Calculated properties

When the reaction B-N + NH3 → B-NH2 + H-N of one molecule with one B-N bond in amorphous sp²-bonded BN (at one 1.5 Å bond picked as typical, with the attacked B bonded to 3 N, and the leaving N to 3 B at angles of 114° and 115° to the bond) is calculated with PBE0-D3(BJ) on r²SCAN+rVV10 geometries (remark: the glass is a bond-switching model; the highest of 2 saddles), the theoretical Eg (Γ point, TS) is 4.18 eV. When the reaction Al-O + H2O → Al-OH + H-O of one molecule with one Al-O bond in HfAl₂O₅ (amorphous) (at one 1.71 Å bond picked for a low transition state, with the attacked Al bonded to 4 O, and the leaving O to 2 Al and 1 Hf at angles of 123° and 128° to the bond) is calculated with r²SCAN+rVV10 (remark: a learned potential made the glass; the attacked bond doesn't fully break), the theoretical Eg (Γ point, TS) is 4.86 eV and the theoretical product-state energy gap of the cell at the Gamma point is 4.83 eV.